Simulation summary

reaction Ni(PF3)* → Ni* + PF3* on Ni-terminated δ-Ni2Si(100) (axes b < a < c) precovered with 1.9 PF3 per nm², slab cell with a surface area of 1.05 nm²; harmonic transition-state theory on r2SCAN+rVV10//rev-vdW-DF2 (remark: the same calculation in rev-vdW-DF2 missed its lab check on clean surfaces' barriers); log10 k_fwd (s⁻¹) at 200 °C 3.9; log10 k_fwd (s⁻¹) at 300 °C 5.4; log10 k_fwd (s⁻¹) at 400 °C 6.5; log10(k_rev/s⁻¹) at 300 °C, per site at unit coverages 5.4